According to ωB97M-V//ωB97X-D3(BJ), the addition channel of the gas-phase WOCl₄ + NH₃ reaction leading to W(NH₂)(OH)Cl₄ has an Eckart tunneling correction factor for the highest transition state at 100 °C of 1.4, an Eckart tunneling correction factor for the highest transition state at 200 °C of 1.2, an Eckart tunneling correction factor for the highest transition state at 300 °C of 1.2 and an Eckart tunneling correction factor for the highest transition state at 400 °C of 1.1.